compound	space group	case	method	remark	result
zincite (ZnO)	-	silver-on-zinc substitution next to a fluorine-on-oxygen substitution (Ag_Zn–F_O), most favourable atomic arrangement for each defect charge	DFT-r2SCAN	not checked against measurements	lowest principal value of the defect elastic dipole, q = +1, Fermi energy at the valence-band maximum (expansion positive) 7.3 eV; elastic dipole tensor, middle principal component, q = +1, EF at VBM, positive if the defect expands the lattice 10.7 eV; largest principal elastic dipole component, q = +1, Fermi level referenced to and set at the VBM (positive sign for lattice dilation) 13.9 eV
wurtzite BeO	-	lithium-on-beryllium substitution next to interstitial hydrogen (Li_Be–H_i), most favourable atomic arrangement for each defect charge	HSEsol	the pair may not be bound; not checked against measurements	lowest principal value of the defect elastic dipole, q = -2, Fermi energy at the valence-band maximum (expansion positive) 9.0 eV; elastic dipole tensor, middle principal component, q = -2, EF at VBM, positive if the defect expands the lattice 21.6 eV; largest principal elastic dipole component, q = -2, Fermi level referenced to and set at the VBM (positive sign for lattice dilation) 22.7 eV
tetragonal rutile SnO2	-	aluminum-on-tin substitution next to a zinc-on-tin substitution (Al_Sn–Zn_Sn), most favourable atomic arrangement for each defect charge	DD-r2SCAN	the supercell may bias an open shell's anisotropy; not checked against measurements	lowest principal value of the defect elastic dipole, q = -2, Fermi energy at the valence-band maximum (expansion positive) -12.2 eV; elastic dipole tensor, middle principal component, q = -2, EF at VBM, positive if the defect expands the lattice -8.2 eV; largest principal elastic dipole component, q = -2, Fermi level referenced to and set at the VBM (positive sign for lattice dilation) -2.0 eV
rutile GeO2	P4_2/mnm, No. 136	palladium-on-germanium substitution (Pd_Ge), most favourable atomic arrangement for each defect charge	DD-r2SCAN	the supercell may bias an open shell's anisotropy; not checked against measurements	lowest principal value of the defect elastic dipole, q = -1, Fermi energy at the valence-band maximum (expansion positive) 7.3 eV; elastic dipole tensor, middle principal component, q = -1, EF at VBM, positive if the defect expands the lattice 16.7 eV; largest principal elastic dipole component, q = -1, Fermi level referenced to and set at the VBM (positive sign for lattice dilation) 18.6 eV
bixbyite Y2O3	-	aluminum-on-yttrium substitution next to a vacancy on the oxygen sublattice (Al_Y–V_O), most favourable atomic arrangement for each defect charge	DFT-HSE06	the supercell may bias an open shell's anisotropy; not checked against measurements	lowest principal value of the defect elastic dipole, q = +1, Fermi energy at the valence-band maximum (expansion positive) -15.3 eV; elastic dipole tensor, middle principal component, q = +1, EF at VBM, positive if the defect expands the lattice -13.7 eV; largest principal elastic dipole component, q = +1, Fermi level referenced to and set at the VBM (positive sign for lattice dilation) -10.1 eV
α-Al2O3	R-3c	Ca on Al's site next to N on O's site, in its lowest form at each charge	DFT-HSE06	the pair may not be bound; not checked against measurements	lowest principal value of the defect elastic dipole, q = -2, Fermi energy at the valence-band maximum (expansion positive) 10.9 eV; elastic dipole tensor, middle principal component, q = -2, EF at VBM, positive if the defect expands the lattice 36.1 eV; largest principal elastic dipole component, q = -2, Fermi level referenced to and set at the VBM (positive sign for lattice dilation) 37.0 eV
4H-SiC	P63mc	Cl on C's site next to a vacancy of Si, in its lowest form at each charge	DFT-HSE06	not checked against measurements	algebraically smallest eigenvalue of Pij, the elastic dipole tensor, in the 0 charge state (positive if the crystal expands) 7.2 eV; second-largest principal component of the elastic dipole tensor for charge state 0 (positive if the defect expands the lattice) 11.2 eV; maximum eigenvalue of the elastic dipole tensor Pij for q = 0 (positive = expansive) 15.0 eV
monoclinic Ga2O3	-	zinc-on-gallium substitution next to interstitial hydrogen (Zn_Ga–H_i), most favourable atomic arrangement for each defect charge	DFT-r2SCAN	not checked against measurements	algebraically smallest eigenvalue of Pij, the elastic dipole tensor, in the 0 charge state (positive if the crystal expands) 4.1 eV; second-largest principal component of the elastic dipole tensor for charge state 0 (positive if the defect expands the lattice) 5.1 eV; maximum eigenvalue of the elastic dipole tensor Pij for q = 0 (positive = expansive) 7.2 eV
C	Fd-3m, No. 227	substitutional aluminum atom next to a substitutional silicon atom (Al_C–Si_C), most favourable atomic arrangement for each defect charge	DD-r2SCAN	the pair may not be bound	lowest principal value of the defect elastic dipole, q = -1, Fermi energy at the valence-band maximum (expansion positive) 50.9 eV; elastic dipole tensor, middle principal component, q = -1, EF at VBM, positive if the defect expands the lattice 60.2 eV; largest principal elastic dipole component, q = -1, Fermi level referenced to and set at the VBM (positive sign for lattice dilation) 60.2 eV
diamond-cubic Ge	-	substitutional bismuth atom next to a substitutional indium atom (Bi_Ge–In_Ge), most favourable atomic arrangement for each defect charge	DFT-r2SCAN	-	algebraically smallest eigenvalue of Pij, the elastic dipole tensor, in the 0 charge state (positive if the crystal expands) 11.4 eV; second-largest principal component of the elastic dipole tensor for charge state 0 (positive if the defect expands the lattice) 12.6 eV; maximum eigenvalue of the elastic dipole tensor Pij for q = 0 (positive = expansive) 12.6 eV
zinc-blende AlAs	F-43m, No. 216	chromium-on-aluminum substitution (Cr_Al), most favourable atomic arrangement for each defect charge	DD-r2SCAN	not checked against measurements	algebraically smallest eigenvalue of Pij, the elastic dipole tensor, in the 0 charge state (positive if the crystal expands) -1.6 eV; second-largest principal component of the elastic dipole tensor for charge state 0 (positive if the defect expands the lattice) -1.1 eV; maximum eigenvalue of the elastic dipole tensor Pij for q = 0 (positive = expansive) 4.8 eV
monoclinic HfO2	-	titanium-on-hafnium substitution next to interstitial lithium (Ti_Hf–Li_i), most favourable atomic arrangement for each defect charge	DD-r2SCAN	not checked against measurements	lowest principal value of the defect elastic dipole, q = +1, Fermi energy at the valence-band maximum (expansion positive) -11.2 eV; elastic dipole tensor, middle principal component, q = +1, EF at VBM, positive if the defect expands the lattice -0.9 eV; largest principal elastic dipole component, q = +1, Fermi level referenced to and set at the VBM (positive sign for lattice dilation) 1.0 eV
zircon (ZrSiO4)	-	lanthanum-on-zirconium substitution next to a nitrogen-on-oxygen substitution (La_Zr–N_O), most favourable atomic arrangement for each defect charge	DFT-r2SCAN	the spin is unsure; the supercell may bias an open shell's anisotropy; not checked against measurements	algebraically smallest eigenvalue of Pij, the elastic dipole tensor, in the 0 charge state (positive if the crystal expands) 25.1 eV; second-largest principal component of the elastic dipole tensor for charge state 0 (positive if the defect expands the lattice) 26.7 eV; maximum eigenvalue of the elastic dipole tensor Pij for q = 0 (positive = expansive) 30.5 eV
diamond cubic Si	Fd-3m	C on Si's site next to interstitial Co, in its lowest form at each charge	DD-r2SCAN	-	algebraically smallest eigenvalue of Pij, the elastic dipole tensor, in the 0 charge state (positive if the crystal expands) -18.7 eV; second-largest principal component of the elastic dipole tensor for charge state 0 (positive if the defect expands the lattice) -15.1 eV; maximum eigenvalue of the elastic dipole tensor Pij for q = 0 (positive = expansive) -10.5 eV
zircon-type HfSiO4	-	fluorine-on-oxygen substitution next to a titanium-on-hafnium substitution (F_O–Ti_Hf), most favourable atomic arrangement for each defect charge	DFT-HSE06	the supercell may bias an open shell's anisotropy; not checked against measurements	algebraically smallest eigenvalue of Pij, the elastic dipole tensor, in the 0 charge state (positive if the crystal expands) -5.0 eV; second-largest principal component of the elastic dipole tensor for charge state 0 (positive if the defect expands the lattice) -0.6 eV; maximum eigenvalue of the elastic dipole tensor Pij for q = 0 (positive = expansive) 3.0 eV
alpha-quartz SiO2	P3_221, No. 154	fluorine-on-oxygen substitution next to a magnesium-on-silicon substitution (F_O–Mg_Si), most favourable atomic arrangement for each defect charge	DD-r2SCAN	not checked against measurements	lowest principal value of the defect elastic dipole, q = -1, Fermi energy at the valence-band maximum (expansion positive) 1.3 eV; elastic dipole tensor, middle principal component, q = -1, EF at VBM, positive if the defect expands the lattice 2.5 eV; largest principal elastic dipole component, q = -1, Fermi level referenced to and set at the VBM (positive sign for lattice dilation) 7.9 eV
MgO	Fm-3m	Sc on Mg's site next to a vacancy of O, in its lowest form at each charge	DD-r2SCAN	the pair may not be bound; the supercell may bias an open shell's anisotropy; not checked against measurements	lowest principal value of the defect elastic dipole, q = +2, Fermi energy at the valence-band maximum (expansion positive) 8.9 eV; elastic dipole tensor, middle principal component, q = +2, EF at VBM, positive if the defect expands the lattice 9.7 eV; largest principal elastic dipole component, q = +2, Fermi level referenced to and set at the VBM (positive sign for lattice dilation) 9.7 eV
zinc-blende ZnS	-	interstitial germanium (Ge_i), at the global minimum of its migration energy profile	DFT-r2SCAN	a rival form or path lies close; not checked against measurements	algebraically smallest eigenvalue of Pij, the elastic dipole tensor, in the 0 charge state (positive if the crystal expands) 13.4 eV; second-largest principal component of the elastic dipole tensor for charge state 0 (positive if the defect expands the lattice) 13.4 eV; maximum eigenvalue of the elastic dipole tensor Pij for q = 0 (positive = expansive) 20.0 eV
zinc-blende Si0.5Ge0.5	F-43m, No. 216	nickel-on-silicon substitution (Ni_Si), alloy with ordered site occupancies, energetically preferred defect structure taken separately for each charge	DFT-r2SCAN	the spin is unsure; not checked against measurements	lowest principal value of the defect elastic dipole, q = -1, Fermi energy at the valence-band maximum (expansion positive) -8.9 eV; elastic dipole tensor, middle principal component, q = -1, EF at VBM, positive if the defect expands the lattice -3.4 eV; largest principal elastic dipole component, q = -1, Fermi level referenced to and set at the VBM (positive sign for lattice dilation) 4.2 eV
CuAu-type In0.5Ga0.5As	-	tellurium-on-arsenic substitution next to a vacancy on the gallium sublattice (Te_As–V_Ga), alloy with ordered site occupancies, energetically preferred defect structure taken separately for each charge	DFT-r2SCAN	not checked against measurements	lowest principal value of the defect elastic dipole, q = -1, Fermi energy at the valence-band maximum (expansion positive) -4.3 eV; elastic dipole tensor, middle principal component, q = -1, EF at VBM, positive if the defect expands the lattice -0.2 eV; largest principal elastic dipole component, q = -1, Fermi level referenced to and set at the VBM (positive sign for lattice dilation) 0.2 eV
zinc-blende GaAs	-	gallium on the arsenic site next to a tellurium-on-arsenic substitution (Ga_As–Te_As), most favourable atomic arrangement for each defect charge	DD-r2SCAN	the spin is unsure	lowest principal value of the defect elastic dipole, q = +1, Fermi energy at the valence-band maximum (expansion positive) 3.0 eV; elastic dipole tensor, middle principal component, q = +1, EF at VBM, positive if the defect expands the lattice 12.2 eV; largest principal elastic dipole component, q = +1, Fermi level referenced to and set at the VBM (positive sign for lattice dilation) 13.1 eV
ordered Hf0.5Zr0.5O2	Pc, No. 7	lanthanum-on-zirconium substitution next to a tantalum-on-hafnium substitution (La_Zr–Ta_Hf), alloy with ordered site occupancies, energetically preferred defect structure taken separately for each charge	DD-r2SCAN	not checked against measurements	algebraically smallest eigenvalue of Pij, the elastic dipole tensor, in the 0 charge state (positive if the crystal expands) 11.0 eV; second-largest principal component of the elastic dipole tensor for charge state 0 (positive if the defect expands the lattice) 12.6 eV; maximum eigenvalue of the elastic dipole tensor Pij for q = 0 (positive = expansive) 19.6 eV
wurtzite GaN	-	lithium-on-gallium substitution next to a magnesium-on-gallium substitution (Li_Ga–Mg_Ga), most favourable atomic arrangement for each defect charge	DFT-HSE06	not checked against measurements	lowest principal value of the defect elastic dipole, q = -1, Fermi energy at the valence-band maximum (expansion positive) 5.5 eV; elastic dipole tensor, middle principal component, q = -1, EF at VBM, positive if the defect expands the lattice 8.1 eV; largest principal elastic dipole component, q = -1, Fermi level referenced to and set at the VBM (positive sign for lattice dilation) 9.9 eV
zinc-blende GaP	F-43m	Zn on Ga's site next to a vacancy of P, in its lowest form at each charge	DFT-r2SCAN	not checked against measurements	lowest principal value of the defect elastic dipole, q = +2, Fermi energy at the valence-band maximum (expansion positive) 7.5 eV; elastic dipole tensor, middle principal component, q = +2, EF at VBM, positive if the defect expands the lattice 10.2 eV; largest principal elastic dipole component, q = +2, Fermi level referenced to and set at the VBM (positive sign for lattice dilation) 10.2 eV
cubic Sc2O3	-	zirconium-on-scandium substitution next to interstitial hydrogen (Zr_Sc–H_i), most favourable atomic arrangement for each defect charge	DFT-r2SCAN	the pair may not be bound; not checked against measurements	lowest principal value of the defect elastic dipole, q = +2, Fermi energy at the valence-band maximum (expansion positive) 3.7 eV; elastic dipole tensor, middle principal component, q = +2, EF at VBM, positive if the defect expands the lattice 6.1 eV; largest principal elastic dipole component, q = +2, Fermi level referenced to and set at the VBM (positive sign for lattice dilation) 8.3 eV
zinc-blende InP	F-43m, No. 216	interstitial tantalum (Ta_i), at the global minimum of its migration energy profile	DFT-PBEsol	the same calculation in r2SCAN missed its lab check	lowest principal value of the defect elastic dipole, q = +4, Fermi energy at the valence-band maximum (expansion positive) 13.1 eV; elastic dipole tensor, middle principal component, q = +4, EF at VBM, positive if the defect expands the lattice 13.1 eV; largest principal elastic dipole component, q = +4, Fermi level referenced to and set at the VBM (positive sign for lattice dilation) 15.5 eV
monoclinic ZrO2	-	carbon-on-oxygen substitution next to a titanium-on-zirconium substitution (C_O–Ti_Zr), most favourable atomic arrangement for each defect charge	DFT-r2SCAN	not checked against measurements	lowest principal value of the defect elastic dipole, q = +4, Fermi energy at the valence-band maximum (expansion positive) -0.6 eV; elastic dipole tensor, middle principal component, q = +4, EF at VBM, positive if the defect expands the lattice 14.9 eV; largest principal elastic dipole component, q = +4, Fermi level referenced to and set at the VBM (positive sign for lattice dilation) 18.7 eV
bixbyite In2O3	-	hafnium-on-indium substitution next to interstitial fluorine (Hf_In–F_i), most favourable atomic arrangement for each defect charge	DD-r2SCAN	not checked against measurements	algebraically smallest eigenvalue of Pij, the elastic dipole tensor, in the 0 charge state (positive if the crystal expands) 2.2 eV; second-largest principal component of the elastic dipole tensor for charge state 0 (positive if the defect expands the lattice) 6.6 eV; maximum eigenvalue of the elastic dipole tensor Pij for q = 0 (positive = expansive) 7.3 eV